HSE06-D3(BJ)//r2SCAN+rVV10 gives the reaction Al(Me2amd)2* + F* + H(Me2amd)(g) → Al(Me2amd)3* + HF(g) (Me2amd = N,N'-dimethylacetamidinate) at a top Al atom (originally bonded to 3 O and 3 F) on fluorinated α-Al2O3(0001), θ(F) = 15.3 nm⁻² (lateral cell area of 1.37 nm²) (remark: not checked against measurements; a state may be metastable) a reaction energy of the ligand's uptake of 1.88 eV. RPBE//r2SCAN+rVV10 gives the reaction MgH* + F* + H2(g) → MgH2* + HF(g) at a top Mg atom (originally bonded to 5 F) on (110) facet of MgF2 (lateral cell area of 1.58 nm²) (remark: not checked against measurements; a state may be metastable) a reaction energy of the ligand's uptake of 2.23 eV. HSE06-D3(BJ)//r2SCAN+rVV10 predicts that the reaction LaCl2* + F* + SiCl4(g) → LaCl3* + SiFCl3(g) at a top La atom (originally bonded to 9 F) on (0001) facet of LaF3 (lateral cell area of 1.33 nm²) (remark: not checked against measurements) has a reaction energy of the ligand's uptake of -0.70 eV. HSE06-D3(BJ)//r2SCAN+rVV10 predicts that the reaction Hf* + F* + Hhfac(g) → Hf(hfac)* + HF(g) at a top Hf atom (originally bonded to 5 F and 1 O) on amorphous HfO2 with 6.7 F/nm² (lateral cell area of 1.19 nm²) (remark: not checked against measurements; a state may be metastable; one patch of a glass that a learned potential made; the surface is metastable, as it has a lower form) has a reaction energy of the ligand's uptake of -0.47 eV. HSE06-D3(BJ)//r2SCAN+rVV10 gives the reaction Al(acac)* + F* + Sn(acac)2(g) → Al(acac)2* + SnF(acac)(g) at a top Al atom (originally bonded to 5 F) on glassy AlF3 (lateral cell area of 1.39 nm²) (remark: not checked against measurements; crowded by its periodic images; one site of one small amorphous model) a reaction energy of the ligand's uptake of -0.92 eV. rev-vdW-DF2//r2SCAN+rVV10 gives the reaction Ga* + F* + CH3OH(g) → Ga(OCH3)* + HF(g) at a top Ga atom (originally bonded to 5 F) on fivefold site on the (01-12) surface of GaF3 (lateral cell area of 2.01 nm²) (remark: not checked against measurements) a reaction energy of the ligand's uptake of -0.28 eV. RPBE//r2SCAN+rVV10 predicts that the reaction Ga(Me2amd)* + H(Me2amd)(g) → Ga(Me2amd)2* + H* (on O) (Me2amd = N,N'-dimethylacetamidinate) at a top Ga atom (originally bonded to 3 O) on clean (010)-oriented β-Ga2O3 slab (lateral cell area of 1.37 nm²) (remark: not checked against measurements; a state may be metastable; the surface is metastable, as it has a lower form) has a reaction energy of the ligand's uptake of -1.40 eV. HSE06-D3(BJ)//r2SCAN+rVV10 gives the reaction Hf* + F* + Ga(NMe2)3(g) → Hf(NMe2)* + GaF(NMe2)2(g) at a top Hf atom (originally bonded to 6 F) on amorphous HfF4 (1.39 nm² cell) (remark: not checked against measurements; one site of one small amorphous model) a reaction energy of the ligand's uptake of 0.04 eV. RPBE//r2SCAN+rVV10 predicts that the reaction Ga(CH3)2* + F* + Al(CH3)3(g) → Ga(CH3)3* + AlF(CH3)2(g) at a top Ga atom (originally bonded to 3 N and 3 F) on GaN(0001), with three F for every four top Ga atoms (lateral cell area of 1.40 nm²) (remark: not checked against measurements; a state may be metastable; the polar slab has an unscreened field) has a reaction energy of the ligand's uptake of -0.22 eV. ωB97M-V//r2SCAN+rVV10 predicts that the reaction Zn* + en(g) → Zn(en)* (en = ethylenediamine) at a top Zn atom (originally bonded to 4 Cl) on δ-phase ZnCl2(100) (lateral cell area of 1.82 nm²) (remark: not checked against measurements) has a reaction energy of the ligand's uptake of -1.39 eV. RPBE//r2SCAN+rVV10 predicts that the reaction Co(acac)* + Cl* + Hacac(g) → Co(acac)2* + HCl(g) at a top Co atom (originally bonded to 5 Cl) on (10-14) facet of CoCl2 (lateral cell area of 1.49 nm²) (remark: not checked against measurements; its electronic state is in doubt) has a reaction energy of the ligand's uptake of 1.17 eV. ωB97M-V//r2SCAN+rVV10 predicts that the reaction Zr(C2H5)* + F* + C2H6(g) → Zr(C2H5)2* + HF(g) at a top Zr atom (originally bonded to already come out onto the surface, 6.4 Å from its site, and has 6 F) on surface-fluorinated monoclinic ZrO2(-111) (F coverage: 18.0 atoms/nm²) (with surface reconstruction, 1.33 nm² surface cell) (remark: not checked against measurements; includes a rearrangement of the surface; the surface has many rebuilt forms, and lower ones may exist; the surface is metastable, as it has a lower form) has a reaction energy of the ligand's uptake of 2.59 eV. ωB97M-V//r2SCAN+rVV10 predicts that the reaction Si* + F* + SiH4(g) → SiH* + SiH3F(g) at a top Si atom (originally bonded to 3 O and 1 F) on SiO2(101) (α-cristobalite) with 4.9 F nm⁻² (lateral cell area of 1.63 nm²) (remark: not checked against measurements) has a reaction energy of the ligand's uptake of 0.25 eV. HSE06-D3(BJ)//r2SCAN+rVV10 predicts that the reaction Zr(CH3)2* + F* + CH4(g) → Zr(CH3)3* + HF(g) at the added Zr atom (originally bonded to 6 F) on (100) surface of β-ZrF4 with one ZrF4 unit added (lateral cell area of 1.54 nm²) (remark: not checked against measurements) has a reaction energy of the ligand's uptake of 2.38 eV. ωB97M-V//r2SCAN+rVV10 predicts that the reaction InCl3* + DME(g) → InCl3(DME)* (DME = 1,2-dimethoxyethane) at a top In atom (originally bonded to 5 O) on (111)-oriented bixbyite In2O3 with a clean surface (lateral cell area of 1.78 nm²) (remark: not checked against measurements; a state may be metastable; the last uptake includes an O atom's return to its site) has a reaction energy of the ligand's uptake of -1.11 eV. rev-vdW-DF2//r2SCAN+rVV10 gives the reaction Zn* + NMe3(g) → Zn(NMe3)* at a top Zn atom (originally bonded to 4 F and 1 O) on fluorinated wurtzite ZnO(10-10), with 11.9 F per nm² (1.34 nm² cell) (remark: not checked against measurements; a state may be metastable; the surface is metastable, as it has a lower form) a reaction energy of the ligand's uptake of -1.08 eV.